Simulation summary

formula, symmetry, method, bulk modulus [GPa]
Cs₃ScV₂O₈, No. 164, CHGNet 0.3.0 (machine-learned potential), 39